Computed values

Q: What does LAK on r²SCAN geometries give for an O atom (bonded to 2 In and 2 Ga; to 1 In, 1 Ga and 1 Zn without the defect; 2.94 Å from the defect) at an O vacancy with one H 3.4 Å away (charge -1; as H on metal; the missing O was bonded to 2 In, 1 Ga and 1 Zn; the metals nearest to the vacant site are In at 1.5 Å, In at 1.8 Å, In at 2.6 Å, In at 2.8 Å and Ga at 3.4 Å) in amorphous phase of In-Ga-Zn-O with 2:3:1 cation stoichiometry (remark: such values missed their lab check; a learned potential made the glass; metals trap two of the electrons, and in HSE06 such forms are almost never as stable as charge +1)?
A: The ¹⁷O QCC (C_Q) is 3.43 MHz.

Q: What does r²SCAN+rVV10//rev-vdW-DF2 give for Ti(N(CH3)2)2Cl2 adsorbed on Al-terminated γ-TiAl(110) precovered with 3.7 CH3CH(CH2)CH3 per nm² (1.37 nm² cell) (remark: the same calculation in rev-vdW-DF2 missed its lab check on clean surfaces; the surface itself rearranges; may include a further rebuilding of the surface; the slab's lower magnetic state isn't used)?
A: The adsorption energy E_ads (negative = bound) is -0.56 eV.

Q: What does PBEsol ΔSCF on r²SCAN+rVV10 geometries give for a Ti atom (in Cl3Ti; bonded to 3 Cl, and to P of the surface) of the adsorbed product of the step TiCl4 → TiCl3* + Cl* on pristine InP(110) (surface coverage 0.68 nm⁻²) (remark: not checked against measurements; the product may have lower forms; less sure, as electrons probably drifted into a level that the hole pulls down; less sure for a transition metal in a compound)?
A: The Ti 2p3/2 binding energy shift relative to Ti bonded to 4 Cl in gas-phase TiCl4 is -3.49 eV.

Q: What does rev-vdW-DF2 give for the band of the symmetric N-H stretch of hydrogen-bonded NH2 bonded to Si (one mode per cell) at the reacting site after the step Ru(chd)(CO)3 → Ru(chd)(CO)2* + CO (chd = 1,3-cyclohexadiene) on β-Si3N4(0001) functionalized with NH2 at 6.0/nm² and NH at 6.0/nm² (cell area 1.5 nm²) (remark: the product may have lower forms)?
A: The mean length of the bonds involved in the stretch is 1.017 Å.